According to HSE06, CsCaScF6 (P-6) has a computed direct band gap of 8.196 eV, an isotropic shear modulus μ (Hill approximation) of 24.23 GPa, an aggregate Young's modulus Y (VRH) of 65.25 GPa, an elastic constant C11 of 78.40 GPa, an elastic constant C12 of 53.14 GPa and an elastic constant C13 of 62.19 GPa. According to revM06, SrLaPSe (#160) (+1.6% biaxial (0001) strain at constant perpendicular cell length) has a computed direct band gap of 3.364 eV.